Simulation summary

1. diamond cubic Si (Fd-3m), interstitial C next to interstitial N, charge 0, spin 1/2, about Cs symmetry, nucleus: Si with 4 Si at 2.32 to 2.36 Å, 3.36 Å from the atom with the most spin, mean of 2 alike: r2SCAN on HSE06 geometries local spin population from Voronoi analysis 0.040 electrons
2. orthorhombic Mo2C, DFT-r2SCAN optimised structure, a0 < c0 < b0: r2SCAN with spin–orbit coupling ⟨vF⟩ 4.54 ×10⁵ m/s
3. 4H-SiC, Sn dopant on a C site (Sn_C), 4H polytype, hexagonal C site, neutral charge state, defect concentration 1 × 10²⁰ cm⁻³, orientationally averaged: HSE06 (partly with r2SCAN force constants) + T-matrix and Boltzmann transport (remark: the same calculation in r2SCAN missed its lab check; from a small supercell, whose images affect the defect strongly) thermal conductivity (lattice part, 200 K) 216 W/m-K, thermal conductivity (lattice part, 400 K) 118 W/m-K, thermal conductivity (lattice part, 600 K) 85.3 W/m-K
4. elementary step Ru(cyclo[C(CH2CH2)CHCHCHCHCH])(CH2CHCHCH2)(ads) → Ru(CH2CHCHCH2)(ads) + cyclo[C(CH2CH2)CHCHCHCHCH](ads) on the Ru(10-15) surface: rev-vdW-DF2 (remark: this method missed its lab check; a bond is so stretched that an adsorbate may be little more than its pieces; the barrier may be too low, as DFT didn't follow the whole path) energy barrier for the surface reaction from the adsorbed initial state 0.23 eV
5. HfO2:(Lu,Ta) in the polar Pca2₁ phase, on 12.5% and 12.5% of cation sites respectively, 0 GPa, one Hf24Lu4Ta4O64 quasirandom supercell, lowest of the unconstrained ferroelectric switching paths found, 32 formula units: LDA (remark: not checked against measurements) switching barrier Eb 51.2 meV per formula unit
6. Al2O3 (aluminum oxide), O primary knock-on atom (PKA), corundum structure, PKA coordinated by 4 Al, 190-atom supercell, T = 0 K, recoil direction about 3° from [-1010] and 48° from the direction to a bonded neighbor, impact parameter 0.1 Å with the O atom 2.5 Å ahead, single trajectory at a PKA energy of 22.6 eV: r2SCAN molecular dynamics PKA displacement at t = 2.73 fs 0.44 Å, PKA displacement at t = 4.1 fs 0.65 Å, PKA displacement at t = 5.51 fs 0.85 Å, PKA displacement at t = 8.67 fs 1.21 Å, PKA displacement at t = 12.81 fs 1.52 Å, PKA displacement at t = 19.51 fs 1.82 Å
7. elementary step TiF* → Ti* + F* on the Al-terminated (110) surface of γ-phase TiAl: harmonic transition-state theory on RPBE//rev-vdW-DF2 log10 of the reverse reaction rate per site in s⁻¹ at unit coverages and 300 °C 11.1
8. electron-impact polar dissociation of ZnO gas to O⁻ + Zn⁺: ωB97M-V//ωB97X-D3(BJ) (remark: not checked against measurements; spin-contaminated; the neutral has a lower form) thermodynamic threshold energy at 0 K 9.07 eV
9. surface-methylated a-SiO2 mimicking SiOCH (per nm²: 2.8 Si-CH3, 1.4 OH) with O-MoF5* grafted by reaction of MoF6 at O-H* (byproduct HF), reaction MoF5* + H2 → MoHF4* + HF, A = 1.45 nm² per cell: optB88-vdW//r2SCAN+rVV10 (remark: not checked against measurements; one patch of a glass that a learned potential made; the slab may have a lower form) activation energy from the adsorbed state 1.71 eV, energy of the transition state with respect to the separated reactants 1.56 eV, reaction energy before product desorption, relative to the separated reactants 0.92 eV, net reaction energy with reactants and products at infinite separation 1.44 eV, product desorption energy 0.53 eV
10. clean Si(001)-(2×1), reaction SiH3Cl(g) → SiH2Cl* + H* (dissociative adsorption) at the two atoms of one dimer (bare Ge and bare Ge), A = 2.36 nm² per surface cell: transition-state theory on rev-vdW-DF2//r2SCAN+rVV10 (remark: r2SCAN+rVV10 missed its lab check on barriers) log10 r (r in s⁻¹ per free site), from the gas phase at 1 Torr and 400 °C 0.0, log10 r (r in s⁻¹ per free site), from the gas phase at 1 Torr and 600 °C 0.5, log10 r (r in s⁻¹ per free site), from the gas phase at 1 Torr and 800 °C 0.8, log10 r (r in s⁻¹ per free site), from the gas phase at 1 Torr and 1000 °C 1.1, log10 of the rate coefficient in s⁻¹ for crossing the barrier out of the adsorbed state at 400 °C 7.3, log10 of the rate coefficient in s⁻¹ for crossing the barrier out of the adsorbed state at 600 °C 8.3
11. bare GaN (10-10) substrate, surface Ga atom (bonded to 4 N; 0.8 Å below the surface's top heavy atom; one of 6 alike): HSE06 ΔSCF on r2SCAN+rVV10 geometries (remark: its lab check passed, but had no case like this; its calibration, in a metal, may not carry over) Ga 2p3/2 ionization potential (IP, relative to vacuum, aligned to one experimental line) 1121.18 eV
12. bare (110) face of tungsten, reaction HfCl4 → HfCl3* + Cl* at a full inhibitor layer of C6H6 (bound by C6H6 → C6H5* + ½ H2; 2.7 per nm²), A = 1.48 nm² per cell: optB88-vdW//r2SCAN+rVV10 (remark: not checked against measurements) reaction energy before product desorption, relative to the separated reactants -0.45 eV
13. gaseous SiHMeCl2⁺, doublet, cation of: dichloro(methyl)silane: ωB97X-D3(BJ) Hirshfeld spin population on the methyl ligand 0.61, Hirshfeld spin population on each Cl atom 0.08
14. a-InGaZnO4 obtained at a quenching rate of 270 K ps⁻¹, Zn atom (bonded to 4 O; 3.89 Å from the defect) at an O vacancy holding one H (charge -1; as H on metal; the missing O was bonded to 2 In, 1 Ga and 1 Zn; nearest metals Ga at 1.8 Å, Zn at 1.9 Å, In at 2.3 Å, In at 3.5 Å and In at 3.6 Å): r²SCAN (remark: not checked against measurements; a learned potential made the glass; metals trap two of the electrons, and in HSE06 such forms are almost never as stable as charge +1; includes a lasting rearrangement of the glass; without the cell's charged background, about 0.2 eV higher per unit of positive charge; with the core hole its sign may differ) initial-state ΔBE(Zn 1s) vs. the Zn mean in the defect-free film -0.21 eV, defect-induced initial-state shift in the Zn 1s binding energy of the same atom 0.02 eV
15. amorphous HfO2 with 6.7 OH/nm², reaction MoO2Cl2 → MoO2Cl* + Cl* at a full inhibitor layer of 3-hexyne (bound by hexyne + H* → C6H11*; 2.5 per nm²), 1.19 nm² supercell, gas pressure 10 Pa: transition-state theory on rev-vdW-DF2//r2SCAN+rVV10 (remark: not checked against measurements; from a constrained structure, not a true saddle; one patch of a glass that a learned potential made; the true top may be higher; with estimated vibrations) log10 of the forward rate constant from the adsorbed state (s⁻¹) at 400 °C 11.0
16. gas-phase reaction SnCl2(NMe2)2 → SnCl(NMe2)2 + Cl: PBE0-D3(BJ) length of the Sn-Cl bond to the dissociating ligand before dissociation 2.331 Å, Wiberg-Mayer bond order to the leaving group (total) 0.78, relaxed force constant of the dissociating bond 210 N/m, Bader fragment charge of the leaving ligand before dissociation -0.59 e, electronic dissociation energy to unrelaxed fragments 379 kJ mol⁻¹
17. thermal atomic layer deposition of Mo3Si from MoF6 followed by SiH2I2 on the Si-terminated Mo3Si(110) surface, doses: 10 Pa for 2 s then 100 Pa for 10 s, with 5 s purges: a mean-field microkinetic model on rev-vdW-DF2 (worse than guessing on published processes) (remark: this model missed its lab check; some by-products' volatility is assumed; saturation is unsure, as dense layers rebuild the surface; by-products leave only because the model's crowding weakens their binding; self-limited growth, off the film's composition) net growth per cycle (GPC) of Mo at 100 °C 0.33 atoms/nm², net growth per cycle (GPC) of Si at 100 °C 0.66 atoms/nm²
18. amorphous In-Zn oxide (In:Zn = 5:1), O atom (bonded to 3 In and 1 Zn; 3.51 Å from the defect) at interstitial H (charge +1; as a hydroxyl; nearest metals Zn at 2.6 Å, In at 2.7 Å, Zn at 2.8 Å, In at 2.9 Å and In at 3.2 Å): r²SCAN (remark: such values missed their lab check; a learned potential made the glass) ¹⁷O quadrupole coupling constant (C_Q) -1.96 MHz, asymmetry ηQ of the quadrupole coupling tensor 0.60
19. the gas-phase dissociation AlBr3(NCMe) → AlBr2(NCMe) + Br, NCMe: acetonitrile: r2SCAN-D4//ωB97X-D3(BJ) (remark: not checked against measurements) bond strength (BDE, 0 K) 4.43 eV
20. glassy Ga2O3, O atom (bonded to 3 Ga; 3.88 Å from the defect) at interstitial H (charge +1; as a hydroxyl; nearest metals Ga at 2.4 Å, Ga at 2.6 Å, Ga at 2.6 Å, Ga at 3.1 Å and Ga at 3.4 Å): r²SCAN (remark: such values missed their lab check; a learned potential made the glass; includes a lasting rearrangement of the glass) ¹⁷O quadrupole coupling constant (C_Q) 5.36 MHz, asymmetry ηQ of the quadrupole coupling tensor 0.68
21. amorphous mixed oxide of indium, gallium and zinc in the atomic proportions 3:1:2, O atom (bonded to 1 Ga and 3 Zn; to 1 Ga and 2 Zn without the defect; 3.97 Å from the defect) at an O vacancy (charge 0; the missing O was bonded to 1 In and 3 Zn; nearest metals In at 1.7 Å, Zn at 2.0 Å, Zn at 2.3 Å, Zn at 2.5 Å and Zn at 3.4 Å): r²SCAN (remark: such values missed their lab check; a learned potential made the glass; it may ionize in a larger cell) ¹⁷O quadrupole coupling constant (C_Q) 5.02 MHz, asymmetry ηQ of the quadrupole coupling tensor 0.29
22. transition state of the gas-phase reaction HN(CH3)2 + Si(OCH3)(OSiH3)3 → CH3OH + Si(OSiH3)3(N(CH3)2), singlet path, step 2 of 2; second reactant: a molecular model of a methoxy group; surface modeled: silica: ωB97X-D3(BJ) silicon–nitrogen distance for the bond that the reaction forms 1.82 Å, Si-N Mayer bond order (bond formed by the reaction) 0.88
23. N2H4* → 2 NH2* on Cl-precovered Rh(111) (6.0 Cl/nm²), in-plane cell area 1.01 nm²: rev-vdW-DF2 (remark: this method missed its lab check on clean surfaces' barriers; the barrier may be too low, as DFT didn't follow the whole path) energy barrier for the surface reaction from the adsorbed initial state 0.82 eV, activation barrier for the back reaction starting from separately adsorbed products 1.41 eV, transition-state destabilization relative to the clean surface, both energies referenced to the gas (positive = less stable) 0.22 eV
24. PtAl (P213), free-standing 1.2 nm diameter [100] nanowire, 38 atoms per repeat, as Al19Pt19, 300 K, current along the wire: PBEsol + non-self-consistent spin-orbit coupling on rescaled r2SCAN geometries (remark: not checked against measurements) G_ball 3.21 G₀, ballistic electrical conductance divided by cross-section area 0.221 ×10¹⁵ S/m², per-area ballistic conductance ratio (G/A)/(G/A)_bulk 1.12, conductivity normalised by its bulk value at the same constant τ 0.488
25. clean (100) surface of TiN, tetrakis(dimethylamido)hafnium adsorbed on a full inhibitor layer of aniline (bound by aniline → C6H6N* + ½ H2; 4.5 per nm²), A = 1.78 nm² per cell: transition-state theory on r2SCAN+rVV10 (remark: not checked against measurements; its electronic state is in doubt; with estimated vibrations) log10 of the first-order rate constant for molecular desorption in s⁻¹ at 150 °C 12.2
26. aqueous-phase scission of the silicon–oxygen bond in Si(OH)3-OSi(OH)3 (a molecular model for SiO2) by the HF2⁻ ion, 4 extra explicit H2O, [etchant] = 1 M, associative pathway: ωB97M-V/SMD//B3LYP-D4 (remark: this method missed its lab check) gas-phase electronic contribution to the activation free energy at 25 °C -2.8 kJ mol⁻¹, implicit solvation contribution to the free energy barrier at 25 °C 35.8 kJ mol⁻¹, ZPE part of the Gibbs barrier (25 °C) 5.4 kJ mol⁻¹, ΔH_therm contribution to ΔG‡(25 °C) -3.3 kJ mol⁻¹, activation entropy term −TΔS‡ at 25 °C 7.8 kJ mol⁻¹
27. gaseous ICl, name: iodine monochloride: ωB97M-V//ωB97X-D3(BJ) I 5p AO contribution to the excess-electron MO (optimized anion) 59 %, Cl 3p AO contribution to the excess-electron MO (optimized anion) 37 %, RMS radius of the excess-electron orbital in the relaxed anion 2.1 Å
28. Mg-doped wurtzite ZnO with Mg on 50% of cation sites, (0001)-oriented film at -1% epitaxial strain, biaxial, one Zn24Mg24O48 special quasirandom structure, uniform switching through the hexagonal layered (h-BN-type) phase: r2SCAN+rVV10 half the switched polarization along c 85.3 μC/cm², mean anion displacement relative to the cations 1.247 Å, average effective charge carried by an anion during switching -1.98 e
29. Si-for-Al substitution at the Σ5 (210)[001] symmetric tilt grain boundary in RuAl of CsCl type, one solute per 1.19 nm² of boundary area: GGA-PBEsol (remark: not checked against measurements) change in ideal work of separation per segregant atom, Rice-Wang thermodynamic model, segregant at its most favourable site on either fracture surface (negative if embrittling) 0.27 eV
30. Ge(100)-(2×1), with one H on each dimer atom, band of the rock of CH3 bonded to N (mixed with the antisymmetric deformation of CH3 bonded to N; the highest in wavenumber of 3 such; 3 modes per cell) at the reacting site after the step Ge-H* + Hf(NMe2)4 → Ge-Hf(NMe2)3* + HNMe2, 1.3 nm² cell: r2SCAN+rVV10 (remark: the product may have lower forms) harmonic wave number of the lowest-energy mode in the band 1283 1/cm, highest harmonic frequency in the band 1287 1/cm
31. gas-phase dissociation MoO(NMe2)⁻ → Mo(NMe2) + O⁻: ωB97M-V//ωB97X-D3(BJ) (remark: not checked against measurements; unsure, as CCSD(T) disagrees) dissociation energy at 0 K 5.93 eV
32. non-crystalline Si3N4 with surface concentrations [NH2] = 4.3 nm⁻² and [NH] = 4.3 nm⁻², etch step (*N)2(*NH)SiF + HF(g) + H2O(g) → (*N)(*NH)SiF2 + *NH + H2O(g) (HF breaking the Si-N back bond (to *N), with H2O as the proton's relay), Si site with initial bond lengths Si-F 1.61 Å and Si-N 1.70, 1.78, 1.82 Å, breaking the 1.78 Å bond, 1.16 nm² cell: r2SCAN+rVV10 (remark: not checked against measurements; a better way to the gas may need less; its edge-sharing tetrahedra may be unusually reactive; one patch of a glass that a learned potential made; one site of one small amorphous model; the surface is metastable, as it has a lower form) desorption energy of the gas-phase product 0.58 eV